Simulation summary

## reaction B(NH3)(g) + e⁻ → B(g) + NH3⁺(g) + 2e⁻
ωB97M-V//ωB97X-D3(BJ) results
remark: not checked against measurements; the neutral has a lower form
thermochemical threshold at 0 K: 10.66 eV

## oxygen-vacancy–hydrogen complex near the interface of an amorphous HfO2 film on amorphous In2O3, 0.0 Å into the amorphous HfO2 from interface 1
r²SCAN results
remark: one site in one model; a lower structure may be missing; the passivant doesn't stay bonded at the defect; includes a wider rearrangement of the stack; its depth differs with its charge; not checked against measurements
DFT reaction energy of passivation against H2 molecules, E_F at mid-gap in amorphous In2O3 (negative values exothermic): -1.90 eV